We ran r2SCAN on an O atom (bonded to 1 In and 2 Ga; 3.58 Å from the defect) at interstitial H (charge -1; as H on metal; nearest metals Ga at 1.7 Å, In at 2.0 Å, Ga at 2.7 Å, In at 3.3 Å and In at 3.3 Å) in indium gallium oxide (amorphous, 1 In per 1 Ga) (remark: not checked against measurements; a learned potential made the glass; usually not the lowest form at this charge; without the cell's charged background, about 0.2 eV higher per unit of positive charge; with the core hole its sign may differ) and found that its initial-state contribution to the O 1s binding energy shift from the average over O atoms in the defect-free film is -0.42 eV and its change in the atom's initial-state O 1s binding energy on introducing the defect is -0.37 eV.